Relaxed structures from a DFT study of interstitial Mo in Al2SbAs (P-4m2)

They can include metastable forms and reference structures, such as a clean host or a free molecule. Learned potentials proposed many of the starting structures, and made any amorphous part.

A periodic cell (Al24As12MoSb12, charge +2, net moment 2 μB), relaxed in HSE06:
49
Lattice="-4.1789 -8.3578 -5.9181 4.1789 -8.3578 5.9181 -8.3578 4.1789 5.9181" pbc="T T T"
As -2.093 -10.486 -2.946
As -6.312 -6.302 -2.919
Al -2.111 -12.58 -1.608
Al -6.263 -8.405 -1.573
Al -2.096 -8.422 -1.596
Al -6.259 -4.175 -1.615
Al -2.111 -4.175 -1.614
Sb -4.172 -12.539 0.024
Sb -0.004 -12.545 0.003
Sb -8.337 -8.372 0.04
Sb -4.176 -8.384 0.019
Sb -0.009 -8.379 0.001
Sb -12.493 -4.19 -0.016
Sb -8.37 -4.185 -0.008
Sb -4.188 -4.215 -0.001
Sb -0.03 -4.194 -0.001
Al -4.15 -10.464 1.627
Al 0.029 -10.445 1.622
Al -8.382 -6.278 1.623
Al -4.152 -6.292 1.594
Al -0.035 -6.288 1.595
Al -4.14 -2.12 1.58
Al 0.015 -2.118 1.615
Al -0.078 -14.616 1.659
Al -8.27 -2.14 1.699
As -6.26 -6.216 2.931
As -10.454 -2.122 2.928
As -2.066 -10.465 2.957
As 2.092 -10.442 2.988
As -2.098 -6.292 2.991
As 2.063 -6.282 2.951
As -6.197 -2.111 3.001
As -2.073 -2.111 2.963
As -6.256 -10.456 3.059
Al -6.237 -12.68 4.235
Al -2.083 -8.398 4.313
Al -6.31 -8.258 4.269
Al 2.082 -8.333 4.317
Al -2.076 -4.196 4.333
Al -6.25 -4.185 4.375
Al -6.264 -0.038 4.378
Mo -6.268 -10.467 5.949
Sb -4.212 -8.403 5.92
Sb 0.002 -8.386 5.923
Sb -4.148 -4.19 5.959
Al -4.221 -6.289 7.529
Al 0.002 -6.291 7.487
Al -4.194 -2.1 7.566
As -2.095 -6.376 8.835

A periodic cell (Al24As12MoSb12, charge +1, net moment 1 μB), relaxed in HSE06 with forces of up to 0.13 eV/Å left:
49
Lattice="-4.1789 -8.3578 -5.9181 4.1789 -8.3578 5.9181 -8.3578 4.1789 5.9181" pbc="T T T"
As -2.099 -10.485 -2.948
As -6.29 -6.301 -2.932
Al -2.119 -12.574 -1.594
Al -6.262 -8.4 -1.578
Al -2.099 -8.408 -1.607
Al -6.244 -4.181 -1.612
Al -2.101 -4.188 -1.627
Sb -4.189 -12.539 0.032
Sb -0.022 -12.536 0.005
Sb -8.341 -8.386 0.032
Sb -4.175 -8.39 0.022
Sb -0.014 -8.373 -0.001
Sb -12.495 -4.196 -0.011
Sb -8.336 -4.221 -0.009
Sb -4.168 -4.216 0
Sb -0.019 -4.201 -0.008
Al -0.063 -14.616 1.617
Al -4.164 -10.466 1.647
Al 0.029 -10.447 1.611
Al -8.38 -6.293 1.617
Al -4.162 -6.295 1.601
Al -0.028 -6.285 1.593
Al -8.307 -2.135 1.609
Al -4.16 -2.122 1.587
Al 0.013 -2.118 1.6
As -6.266 -6.251 2.948
As -10.462 -2.123 2.92
As -2.064 -10.463 2.959
As 2.091 -10.44 2.988
As -2.094 -6.291 2.989
As 2.065 -6.279 2.958
As -6.244 -2.115 2.971
As -2.078 -2.113 2.96
As -6.256 -10.457 3.078
Al -6.218 -12.668 4.295
Al -2.078 -8.396 4.324
Al -6.29 -8.276 4.338
Al 2.092 -8.333 4.331
Al -2.09 -4.194 4.337
Al -6.264 -4.187 4.353
Al -6.261 -0.04 4.354
Mo -6.26 -10.469 5.945
Sb -4.182 -8.361 5.923
Sb 0.008 -8.384 5.929
Sb -4.17 -4.174 5.955
Al -4.218 -6.272 7.527
Al 0.001 -6.29 7.505
Al -4.18 -2.097 7.578
As -2.098 -6.349 8.85

A periodic cell (Al24As12MoSb12), relaxed in HSE06:
49
Lattice="-4.1789 -8.3578 -5.9181 4.1789 -8.3578 5.9181 -8.3578 4.1789 5.9181" pbc="T T T"
As -2.102 -10.463 -2.956
As -6.261 -6.274 -2.964
Al -2.098 -12.559 -1.605
Al -6.267 -8.365 -1.596
Al -2.102 -8.374 -1.624
Al -6.257 -4.165 -1.62
Al -2.093 -4.179 -1.636
Sb -4.18 -12.528 0.008
Sb -0.011 -12.53 -0.004
Sb -8.346 -8.359 0.019
Sb -4.175 -8.364 0.004
Sb -0.017 -8.36 -0.011
Sb -8.329 -4.191 -0.001
Sb -4.17 -4.191 -0.012
Sb -0.014 -4.171 -0.012
Al -0.017 -14.636 1.579
Al -4.166 -10.444 1.616
Al 0.023 -10.446 1.59
Al -8.375 -6.264 1.609
Al -4.178 -6.272 1.594
Al -0.02 -6.265 1.575
Al -8.334 -2.091 1.592
Al -4.178 -2.095 1.578
Al -0.001 -2.09 1.601
As -2.07 -10.444 2.945
As 2.071 -6.267 2.942
As -10.455 -2.1 2.923
As -6.255 -10.429 2.999
As 2.089 -10.433 2.967
As -6.27 -6.262 2.962
As -2.091 -6.271 2.966
As -6.26 -2.087 2.964
As -2.095 -2.094 2.958
Al -6.244 -12.556 4.32
Al -2.095 -8.372 4.314
Al -6.262 -8.328 4.331
Al 2.095 -8.332 4.314
Al -6.269 -4.176 4.33
Al -2.094 -4.181 4.327
Al -6.262 0.004 4.335
Mo -6.259 -10.447 5.924
Sb 0.002 -8.357 5.911
Sb -4.173 -8.332 5.927
Sb -4.179 -4.17 5.935
Sb -8.346 4.156 5.9
Al -4.191 -6.26 7.532
Al 0.004 -6.269 7.507
Al -4.176 -2.087 7.545
As -2.082 -6.271 8.879

A periodic cell (Al24As12MoSb12, charge +4), relaxed in HSE06 with forces of up to 0.12 eV/Å left:
49
Lattice="-4.1789 -8.3578 -5.9181 4.1789 -8.3578 5.9181 -8.3578 4.1789 5.9181" pbc="T T T"
As -2.092 -10.513 -2.932
As -6.36 -6.325 -2.878
Al -2.104 -12.613 -1.597
Al -2.095 -8.466 -1.571
Al -6.238 -4.176 -1.591
Al -2.107 -4.207 -1.601
Al -6.253 -8.435 -1.548
Sb -4.156 -12.55 0.047
Sb -8.33 -8.371 0.046
Sb -4.178 -8.387 0.044
Sb 0.004 -8.385 0.013
Sb -12.474 -4.212 0.036
Sb -8.349 -4.178 0.035
Sb -4.177 -4.234 0.014
Sb -0.021 -4.221 0.01
Al -4.128 -10.474 1.629
Al 0.037 -10.438 1.641
Al -8.383 -6.309 1.65
Al -4.139 -6.301 1.605
Al -0.054 -6.313 1.622
Al -4.152 -2.146 1.586
Al -0.007 -2.206 1.689
Al -8.269 -2.112 1.686
Al -0.106 -14.485 1.786
As -6.255 -6.221 2.932
As -10.455 -2.179 2.913
As -2.056 -10.489 2.97
As 2.102 -10.473 3.004
As -2.104 -6.322 3.024
As 2.061 -6.31 2.978
As -6.208 -2.121 3.016
As -2.103 -2.122 2.989
As -6.3 -10.457 3.061
Al -6.084 -12.681 4.148
Al -2.055 -8.431 4.331
Al 2.037 -8.371 4.306
Al -6.235 -8.265 4.263
Al -2.051 -4.221 4.338
Al -6.247 -4.191 4.379
Al -6.261 -0.065 4.397
Mo -6.48 -10.667 5.889
Sb -8.31 -8.371 5.905
Sb -4.21 -8.42 5.931
Sb 0.015 -8.4 5.963
Sb -4.128 -4.191 5.954
Al -4.246 -6.282 7.516
Al -0.022 -6.296 7.494
Al -4.244 -2.108 7.541
As -2.14 -6.409 8.854

A periodic cell (Al24As12MoSb12, charge +6), relaxed in HSE06 with forces of up to 0.15 eV/Å left:
49
Lattice="-4.1789 -8.3578 -5.9181 4.1789 -8.3578 5.9181 -8.3578 4.1789 5.9181" pbc="T T T"
As -2.121 -10.405 -3.002
As -2.134 -6.358 -2.972
As -6.357 -6.311 -2.931
Al -6.106 -4.178 -1.755
Al -6.296 -8.381 -1.573
Al -2.09 -12.801 -1.477
Al -2.159 -3.976 -1.459
Al -2.111 -8.401 -1.367
Sb -4.263 -8.385 0.047
Sb -8.355 -4.154 0.025
Sb -0.018 -0.026 0.015
Sb -4.259 -4.233 0.073
Mo -10.446 -4.196 1.526
Al -0.142 -14.53 1.649
Al -4.157 -10.488 1.587
Al -0.031 -10.467 1.603
Al -4.156 -6.325 1.637
Al -0.051 -6.309 1.625
Al -4.194 -2.096 1.6
Al -8.237 -6.386 1.698
Al -0.162 -2.225 1.676
Al -8.256 -1.979 1.731
As -6.231 -10.436 2.957
As -2.104 -10.434 2.955
As -6.207 -6.276 3.028
As -2.091 -6.301 2.982
As -6.218 -2.107 3.037
As -2.168 -2.105 3.02
Al 1.899 -8.382 4.144
Al -6.269 -12.555 4.157
Al -6.199 -8.386 4.324
Al -2.025 -8.373 4.32
Al -2.102 -4.229 4.309
Al -6.261 0.002 4.332
Al -6.217 -4.199 4.356
Sb -8.293 -8.356 5.887
Sb -4.12 -8.391 5.916
Sb -8.29 -4.2 5.931
Sb -4.144 -4.204 5.923
Sb -0.027 -4.157 5.883
Sb -8.357 -0.051 5.911
Sb -4.201 -0.008 5.935
Sb 0.044 -8.371 5.96
Al -4.129 -6.28 7.497
Al -0.014 -6.24 7.459
Al -4.121 -2.128 7.494
As -6.241 -6.298 8.799
As -6.23 -2.123 8.787
As -2.064 -6.313 8.873

A periodic cell (Al24As12MoSb12, charge +5, net moment 1 μB), relaxed in HSE06 with forces of up to 0.12 eV/Å left:
49
Lattice="-4.1789 -8.3578 -5.9181 4.1789 -8.3578 5.9181 -8.3578 4.1789 5.9181" pbc="T T T"
As -2.108 -10.439 -2.958
As -6.341 -6.314 -2.94
As -2.121 -6.312 -2.949
Al -6.149 -4.182 -1.748
Al -6.294 -8.382 -1.575
Al -2.099 -12.762 -1.496
Al -2.153 -3.998 -1.47
Al -2.111 -8.386 -1.365
Sb -8.365 -4.179 -0.002
Sb 0.001 -4.213 0.003
Sb -4.26 -8.379 0.05
Sb -4.266 -4.229 0.053
Al -0.125 -14.57 1.628
Al -4.167 -10.484 1.585
Al -0.026 -10.47 1.601
Al -4.164 -6.313 1.635
Al -0.047 -6.298 1.627
Mo -10.441 -4.196 1.607
Al -4.19 -2.098 1.593
Al -8.23 -6.348 1.681
Al -0.146 -2.181 1.661
Al -8.245 -2.027 1.698
As -6.239 -10.438 2.949
As -2.104 -10.44 2.949
As -6.21 -6.282 3.034
As -2.095 -6.3 2.982
As -6.215 -2.107 3.031
As -2.158 -2.108 3.012
Al -6.267 -12.554 4.153
Al 1.938 -8.381 4.165
Al -6.209 -8.395 4.327
Al -2.039 -8.379 4.32
Al -2.106 -4.225 4.314
Al -6.262 0.003 4.332
Al -6.222 -4.196 4.357
Sb -8.307 -8.365 5.89
Sb -4.13 -8.397 5.925
Sb 0.04 -8.373 5.943
Sb -8.296 -4.196 5.941
Sb -4.151 -4.202 5.931
Sb -0.031 -4.168 5.892
Sb -4.198 0.002 5.94
Sb -8.349 4.145 5.896
Al -4.135 -6.288 7.498
Al -0.011 -6.256 7.461
Al -4.129 -2.118 7.497
As -6.246 -6.298 8.81
As -6.237 -2.116 8.8
As -2.065 -6.314 8.864

A periodic cell (Al24As12MoSb12, charge +4, net moment 2 μB), relaxed in HSE06:
49
Lattice="-4.1789 -8.3578 -5.9181 4.1789 -8.3578 5.9181 -8.3578 4.1789 5.9181" pbc="T T T"
As -2.095 -10.524 -2.933
As -6.356 -6.315 -2.856
Al -2.1 -12.615 -1.604
Al -2.076 -8.452 -1.618
Al -6.27 -4.17 -1.593
Al -2.077 -4.194 -1.643
Al -6.301 -8.436 -1.546
Sb -4.171 -12.553 0.021
Sb 0.008 -12.585 0.024
Sb -4.174 -8.386 -0.012
Sb -0.015 -8.386 -0.008
Sb -8.379 -4.203 0.017
Sb -4.168 -4.238 -0.034
Sb -0.034 -4.233 -0.003
Sb -8.344 -8.401 0.071
Al 0.044 -10.442 1.61
Al -8.402 -6.317 1.636
Al -0.04 -6.313 1.597
Al 0.022 -2.177 1.626
Al -0.165 -14.678 1.697
Al -4.141 -10.468 1.702
Al -4.149 -6.303 1.669
Al -8.205 -2.122 1.71
Al -4.122 -2.142 1.651
As -6.277 -6.188 2.929
As -10.463 -2.144 2.876
As -2.041 -10.486 2.962
As 2.089 -10.459 2.984
As -2.086 -6.307 3.011
As 2.047 -6.305 2.96
As -6.173 -2.126 3.038
As -2.052 -2.126 2.981
As -6.27 -10.462 3.094
Al -6.268 -12.734 4.247
Al -2.078 -8.418 4.31
Al 2.087 -8.356 4.299
Al -6.278 -8.214 4.261
Al -2.092 -4.21 4.345
Al -6.242 -4.19 4.413
Al -6.258 -0.06 4.415
Mo -6.269 -10.485 5.937
Sb -4.2 -8.396 5.925
Sb 0.012 -8.411 5.908
Sb -8.342 4.133 5.929
Sb -4.138 -4.202 5.976
Al -4.226 -6.284 7.542
Al -0.016 -6.316 7.555
Al -4.22 -2.126 7.581
As -2.111 -6.416 8.854

A periodic cell (Al24As12MoSb12, charge +3, net moment 3 μB), relaxed in DD-RSH-CAM:
49
Lattice="-4.1789 -8.3578 -5.9181 4.1789 -8.3578 5.9181 -8.3578 4.1789 5.9181" pbc="T T T"
As -2.095 -10.522 -2.921
As -6.373 -6.313 -2.854
Al -2.118 -12.615 -1.583
Al -2.106 -8.445 -1.601
Al -6.251 -4.168 -1.59
Al -2.108 -4.19 -1.623
Al -6.269 -8.439 -1.546
Sb -4.175 -8.395 0.028
Sb -0.018 -8.389 -0.005
Sb -8.38 -4.194 0.015
Sb -4.174 -4.233 0.004
Sb -0.037 -4.223 0.002
Sb -4.174 -12.555 0.052
Sb -8.337 -8.403 0.07
Al -4.136 -10.471 1.639
Al 0.039 -10.452 1.62
Al -8.402 -6.309 1.641
Al -4.142 -6.306 1.601
Al -0.044 -6.31 1.607
Al 0.017 -2.163 1.639
Al -4.116 -2.14 1.585
Al -0.177 -14.677 1.708
Al -8.197 -2.123 1.721
As -6.264 -6.193 2.915
As -10.466 -2.141 2.88
As -2.054 -10.484 2.958
As 2.087 -10.454 2.996
As -2.099 -6.31 3.005
As 2.05 -6.303 2.966
As -6.152 -2.127 3.033
As -2.066 -2.131 2.98
As -6.256 -10.464 3.092
Al -6.267 -12.734 4.238
Al -6.274 -8.218 4.25
Al -2.064 -8.417 4.31
Al 2.068 -8.35 4.323
Al -2.066 -4.215 4.343
Al -6.245 -4.196 4.4
Al -6.26 -0.06 4.406
Mo -6.269 -10.484 5.947
Sb -8.341 -8.414 5.94
Sb -4.201 -8.405 5.925
Sb 0.002 -8.406 5.939
Sb -8.332 4.141 5.928
Sb -4.135 -4.206 5.971
Al -4.227 -6.293 7.548
Al -0.013 -6.312 7.496
Al -4.212 -2.131 7.591
As -2.102 -6.418 8.843

A periodic cell (Al24As12MoSb12, charge +2, net moment 2 μB), relaxed in DD-RSH-CAM:
49
Lattice="-4.1789 -8.3578 -5.9181 4.1789 -8.3578 5.9181 -8.3578 4.1789 5.9181" pbc="T T T"
As -2.093 -10.486 -2.946
As -6.314 -6.302 -2.917
Al -2.111 -12.58 -1.609
Al -6.263 -8.405 -1.574
Al -2.096 -8.42 -1.598
Al -6.26 -4.175 -1.615
Al -2.112 -4.177 -1.616
Sb -4.171 -12.538 0.024
Sb -0.005 -12.545 0.004
Sb -8.337 -8.372 0.041
Sb -4.176 -8.384 0.019
Sb -0.01 -8.378 0.001
Sb -12.494 -4.191 -0.016
Sb -8.37 -4.185 -0.007
Sb -4.188 -4.215 -0.001
Sb -0.031 -4.194 -0.001
Al -4.152 -10.463 1.629
Al 0.029 -10.445 1.622
Al -8.382 -6.277 1.623
Al -4.152 -6.293 1.594
Al -0.035 -6.288 1.596
Al -4.14 -2.121 1.581
Al 0.015 -2.118 1.615
Al -0.081 -14.617 1.66
Al -8.267 -2.14 1.7
As -6.259 -6.214 2.929
As -10.454 -2.122 2.926
As -2.067 -10.465 2.957
As 2.092 -10.442 2.988
As -2.098 -6.293 2.991
As 2.063 -6.282 2.951
As -6.194 -2.111 3.003
As -2.072 -2.111 2.963
As -6.256 -10.457 3.062
Al -6.238 -12.683 4.233
Al -2.083 -8.398 4.312
Al -6.31 -8.255 4.267
Al 2.083 -8.333 4.316
Al -2.075 -4.196 4.332
Al -6.249 -4.184 4.376
Al -6.264 -0.038 4.379
Mo -6.268 -10.467 5.949
Sb -4.212 -8.403 5.92
Sb 0.002 -8.386 5.923
Sb -4.146 -4.189 5.96
Al -4.221 -6.29 7.529
Al 0.002 -6.291 7.487
Al -4.192 -2.1 7.568
As -2.096 -6.379 8.834

A periodic cell (Al24As12MoSb12, charge +1, net moment 1 μB), relaxed in DD-RSH-CAM with forces of up to 0.14 eV/Å left:
49
Lattice="-4.1789 -8.3578 -5.9181 4.1789 -8.3578 5.9181 -8.3578 4.1789 5.9181" pbc="T T T"
As -2.096 -10.479 -2.95
As -2.108 -6.306 -2.981
As -6.306 -6.301 -2.921
Al -2.119 -12.569 -1.6
Al -6.265 -8.402 -1.573
Al -2.104 -8.406 -1.599
Al -6.26 -4.177 -1.607
Al -2.102 -4.19 -1.625
Sb -4.186 -12.538 0.034
Sb -0.022 -12.546 0.009
Sb -8.345 -8.383 0.033
Sb -4.179 -8.394 0.026
Sb -0.014 -8.375 0
Sb -12.468 -4.17 -0.003
Sb -8.371 -4.2 -0.008
Sb -4.177 -4.218 0.001
Sb -0.021 -4.189 -0.004
Al 0.031 -10.45 1.614
Al -8.376 -6.286 1.618
Al -4.168 -6.298 1.604
Al -0.025 -6.281 1.591
Al -8.328 -2.09 1.614
Al -4.164 -2.125 1.59
Al 0.011 -2.103 1.606
Al -0.061 -14.603 1.656
Al -4.17 -10.465 1.652
As -2.065 -10.463 2.958
As 2.094 -10.441 2.99
As -6.269 -6.27 2.956
As -2.091 -6.282 2.98
As 2.067 -6.276 2.955
As -6.252 -2.132 2.964
As -2.082 -2.11 2.961
As -6.259 -10.473 3.072
Al -6.225 -12.686 4.245
Al -2.06 -8.386 4.306
Al 2.112 -8.332 4.327
Al -6.267 -4.201 4.348
Al -2.086 -4.192 4.335
Al -6.265 -8.3 4.35
Al -6.266 -0.062 4.352
Mo -6.262 -10.467 5.95
Sb 0.022 -8.391 5.924
Sb -4.149 -8.344 5.911
Sb -4.17 -4.176 5.948
Al -4.216 -6.273 7.526
Al 0.001 -6.296 7.497
Al -4.176 -2.1 7.577
As -2.098 -6.379 8.838

A periodic cell (Al24As12MoSb12), relaxed in DD-RSH-CAM:
49
Lattice="-4.1789 -8.3578 -5.9181 4.1789 -8.3578 5.9181 -8.3578 4.1789 5.9181" pbc="T T T"
As -2.102 -10.463 -2.956
As -6.261 -6.274 -2.964
Al -2.098 -12.559 -1.605
Al -6.267 -8.364 -1.597
Al -2.102 -8.372 -1.626
Al -6.257 -4.166 -1.621
Al -2.093 -4.18 -1.638
Sb -4.18 -12.527 0.009
Sb -0.011 -12.53 -0.004
Sb -8.346 -8.36 0.02
Sb -4.174 -8.364 0.004
Sb -0.017 -8.36 -0.011
Sb -8.329 -4.19 -0.001
Sb -4.169 -4.191 -0.012
Sb -0.015 -4.171 -0.012
Al -0.017 -14.636 1.578
Al -4.167 -10.444 1.617
Al 0.023 -10.446 1.591
Al -8.375 -6.264 1.609
Al -4.178 -6.272 1.595
Al -0.02 -6.265 1.576
Al -8.334 -2.091 1.591
Al -4.178 -2.096 1.579
Al -0.001 -2.09 1.601
As -2.07 -10.444 2.945
As 2.072 -6.267 2.942
As -10.455 -2.101 2.92
As -6.254 -10.429 3.002
As 2.089 -10.434 2.967
As -6.271 -6.262 2.962
As -2.091 -6.271 2.966
As -6.26 -2.087 2.964
As -2.095 -2.094 2.958
Al -6.244 -12.556 4.32
Al -2.095 -8.372 4.313
Al -6.263 -8.328 4.331
Al 2.095 -8.332 4.313
Al -6.268 -4.176 4.33
Al -2.094 -4.181 4.326
Al -6.262 0.004 4.334
Mo -6.259 -10.446 5.924
Sb 0.002 -8.357 5.911
Sb -4.173 -8.332 5.927
Sb -4.179 -4.17 5.936
Sb -8.346 4.156 5.901
Al -4.19 -6.259 7.532
Al 0.004 -6.269 7.507
Al -4.175 -2.087 7.547
As -2.082 -6.271 8.88

A periodic cell (Al24As12MoSb12, charge +4), relaxed in DD-RSH-CAM with forces of up to 0.12 eV/Å left:
49
Lattice="-4.1789 -8.3578 -5.9181 4.1789 -8.3578 5.9181 -8.3578 4.1789 5.9181" pbc="T T T"
As -2.095 -10.517 -2.946
As -6.333 -6.324 -2.886
Al -2.099 -12.606 -1.607
Al -2.086 -8.477 -1.586
Al -6.243 -8.426 -1.561
Al -6.228 -4.184 -1.598
Al -2.106 -4.229 -1.614
Sb -4.153 -12.544 0.047
Sb -8.319 -8.364 0.046
Sb -4.167 -8.392 0.048
Sb 0 -8.39 0.026
Sb -12.471 -4.214 -0.01
Sb -8.359 -4.173 0.003
Sb -4.17 -4.232 0.027
Sb -0.026 -4.215 0.014
Al 0.019 -10.45 1.647
Al -8.381 -6.286 1.642
Al -4.139 -6.31 1.633
Al -0.057 -6.304 1.621
Al -4.15 -2.139 1.61
Al -0.089 -14.586 1.715
Al -4.146 -10.479 1.667
Al -0.006 -2.164 1.657
Al -8.3 -2.112 1.688
As -6.257 -6.219 2.933
As -10.465 -2.188 2.924
As -2.064 -10.486 2.981
As 2.083 -10.479 3.008
As -2.101 -6.321 3.032
As 2.053 -6.305 2.971
As -6.217 -2.126 3.006
As -2.089 -2.123 2.99
As -6.295 -10.463 3.066
Al -6.159 -12.699 4.177
Al -2.062 -8.428 4.343
Al 2.06 -8.368 4.305
Al -6.26 -8.27 4.278
Al -2.051 -4.218 4.341
Al -6.251 -4.192 4.382
Al -6.262 -0.066 4.394
Mo -6.403 -10.595 5.894
Sb -8.327 -8.382 5.925
Sb -4.21 -8.403 5.929
Sb 0.018 -8.401 5.957
Sb -4.127 -4.18 5.962
Al -4.255 -6.281 7.527
Al -0.001 -6.292 7.515
Al -4.237 -2.097 7.56
As -2.124 -6.422 8.832

A periodic cell (Al24As12MoSb12, charge +6), relaxed in DD-RSH-CAM with forces of up to 0.16 eV/Å left:
49
Lattice="-4.1789 -8.3578 -5.9181 4.1789 -8.3578 5.9181 -8.3578 4.1789 5.9181" pbc="T T T"
As -2.122 -10.404 -3.001
As -2.137 -6.359 -2.97
As -6.358 -6.312 -2.932
Al -6.111 -4.18 -1.753
Al -6.296 -8.381 -1.574
Al -2.088 -12.794 -1.483
Al -2.161 -3.983 -1.465
Al -2.111 -8.401 -1.372
Sb -4.263 -8.385 0.046
Sb -8.355 -4.153 0.026
Sb -0.019 -0.026 0.016
Sb -4.26 -4.235 0.073
Mo -10.446 -4.196 1.529
Al -0.14 -14.534 1.65
Al -4.158 -10.487 1.589
Al -0.031 -10.467 1.604
Al -4.157 -6.326 1.639
Al -0.05 -6.309 1.626
Al -4.195 -2.096 1.602
Al -8.241 -6.381 1.7
Al -0.159 -2.221 1.677
Al -8.262 -1.984 1.734
As -6.23 -10.437 2.959
As -2.104 -10.434 2.956
As -6.209 -6.276 3.027
As -2.09 -6.301 2.982
As -6.219 -2.108 3.037
As -2.168 -2.105 3.019
Al 1.905 -8.383 4.144
Al -6.269 -12.555 4.162
Al -6.198 -8.385 4.322
Al -2.024 -8.373 4.318
Al -2.102 -4.228 4.306
Al -6.262 0.002 4.33
Al -6.217 -4.199 4.354
Sb -8.291 -8.356 5.885
Sb -4.119 -8.394 5.917
Sb -8.289 -4.199 5.93
Sb -4.144 -4.204 5.923
Sb -0.026 -4.154 5.88
Sb -8.358 -0.051 5.91
Sb -4.202 -0.005 5.935
Sb 0.047 -8.371 5.962
Al -4.127 -6.282 7.499
Al -0.015 -6.238 7.46
Al -4.119 -2.127 7.496
As -6.24 -6.299 8.798
As -6.228 -2.122 8.786
As -2.063 -6.311 8.874

A periodic cell (Al24As12MoSb12, charge +5, net moment 1 μB), relaxed in DD-RSH-CAM:
49
Lattice="-4.1789 -8.3578 -5.9181 4.1789 -8.3578 5.9181 -8.3578 4.1789 5.9181" pbc="T T T"
As -2.111 -10.447 -2.95
As -6.34 -6.314 -2.943
As -2.123 -6.303 -2.941
Al -6.144 -4.184 -1.748
Al -6.291 -8.382 -1.579
Al -2.098 -12.759 -1.501
Al -2.153 -4.003 -1.474
Al -2.113 -8.386 -1.372
Sb -4.258 -8.378 0.048
Sb -8.35 -4.176 -0.006
Sb 0 -4.215 0.001
Sb -4.263 -4.23 0.055
Al -0.12 -14.569 1.631
Al -4.169 -10.482 1.585
Al -0.026 -10.471 1.603
Al -4.164 -6.314 1.636
Al -0.045 -6.298 1.631
Mo -10.441 -4.196 1.609
Al -4.19 -2.098 1.595
Al -8.237 -6.349 1.687
Al -0.141 -2.183 1.664
Al -8.252 -2.025 1.705
As -2.105 -10.44 2.948
As -6.238 -10.443 2.951
As -6.21 -6.283 3.033
As -2.095 -6.299 2.981
As -6.215 -2.105 3.03
As -2.157 -2.11 3.01
Al -6.269 -12.554 4.164
Al 1.937 -8.382 4.166
Al -6.211 -8.397 4.323
Al -2.036 -8.38 4.316
Al -2.104 -4.224 4.311
Al -6.264 0.004 4.329
Al -6.225 -4.196 4.352
Sb -8.307 -8.364 5.888
Sb -4.129 -8.397 5.918
Sb 0.038 -8.373 5.944
Sb -8.298 -4.195 5.941
Sb -4.151 -4.204 5.927
Sb -0.029 -4.167 5.891
Sb -4.197 0.002 5.934
Sb -8.365 4.144 5.894
Al -4.135 -6.29 7.505
Al -0.011 -6.255 7.463
Al -4.128 -2.117 7.502
As -6.248 -6.299 8.81
As -6.236 -2.118 8.801
As -2.063 -6.31 8.865

A periodic cell (Al24As12MoSb12, charge +4, net moment 2 μB), relaxed in DD-RSH-CAM:
49
Lattice="-4.1789 -8.3578 -5.9181 4.1789 -8.3578 5.9181 -8.3578 4.1789 5.9181" pbc="T T T"
As -2.095 -10.524 -2.933
As -6.36 -6.315 -2.853
Al -2.1 -12.615 -1.604
Al -2.077 -8.45 -1.62
Al -6.27 -4.169 -1.592
Al -2.079 -4.196 -1.646
Al -6.3 -8.436 -1.545
Sb -4.171 -12.551 0.021
Sb 0.007 -12.584 0.024
Sb -4.173 -8.387 -0.012
Sb -0.016 -8.385 -0.009
Sb -8.377 -4.203 0.017
Sb -4.167 -4.238 -0.034
Sb -0.036 -4.234 -0.003
Sb -8.343 -8.402 0.072
Al 0.044 -10.442 1.61
Al -8.403 -6.316 1.636
Al -0.041 -6.314 1.598
Al 0.022 -2.177 1.626
Al -0.17 -14.678 1.7
Al -4.143 -10.467 1.703
Al -4.149 -6.303 1.668
Al -8.2 -2.122 1.714
Al -4.12 -2.143 1.651
As -6.277 -6.184 2.927
As -10.463 -2.145 2.874
As -2.041 -10.486 2.962
As 2.089 -10.459 2.984
As -2.086 -6.308 3.012
As 2.046 -6.305 2.96
As -6.168 -2.126 3.041
As -2.051 -2.126 2.982
As -6.27 -10.461 3.096
Al -6.267 -12.738 4.244
Al -2.078 -8.418 4.309
Al 2.087 -8.356 4.298
Al -6.279 -8.21 4.258
Al -2.09 -4.21 4.343
Al -6.241 -4.19 4.413
Al -6.257 -0.061 4.416
Mo -6.269 -10.485 5.938
Sb -4.199 -8.396 5.924
Sb 0.012 -8.411 5.908
Sb -8.343 4.131 5.928
Sb -4.136 -4.201 5.976
Al -4.226 -6.285 7.542
Al -0.016 -6.316 7.554
Al -4.218 -2.126 7.584
As -2.112 -6.42 8.851
